Computed values

When the chlorine-on-oxygen substitutional defect in amorphous indium-gallium-zinc oxide (In:Ga:Zn molar ratio of 1:4:1) (O site whose first coordination shell was Zn, Zn, Ga and In at 1.96, 1.98, 2.02 and 2.17 Å, respectively) is calculated with r2SCAN meta-GGA (remark: a learned potential made the glass; not checked against measurements; one site in one model), the O vacancy filling energy relative to ½Cl2 (q = 0 empty, q = +1 filled, EF at the CBM, negative if exothermic) is -1.86 eV and the O vacancy filling energy relative to ½Cl2 (q = +2 empty, q = +1 filled, EF at the CBM, negative if exothermic) is -1.71 eV.
When N_O in a-InGaZnO4 (O site with Zn–O = 1.97 Å and In–O = 2.06, 2.20, 2.21 Å before defect formation) is calculated with r2SCAN meta-GGA (remark: a learned potential made the glass; not checked against measurements, and a related check on crystals missed; one site in one model), the O vacancy filling energy relative to ½N2 (q = 0 empty, q = -1 filled, EF at the CBM, negative if exothermic) is 0.72 eV and the O vacancy filling energy relative to ½N2 (q = +2 empty, q = -1 filled, EF at the CBM, negative if exothermic) is 0.88 eV.